* GaN, Fe–S defect pair (Fe_Ga–S_N), charge +1, spin 5/2, about C3v symmetry, nucleus: Ga with 3 N at 1.91 Å and 1 S at 2.26 Å, 3.75 Å from the atom with the most spin, mean of 3 alike: r²SCAN on HSE06 geometries quadrupole coupling eQVzz/h of ⁶⁹Ga 40.8 MHz, net spin on the atom (in its Voronoi cell) 0.007 electrons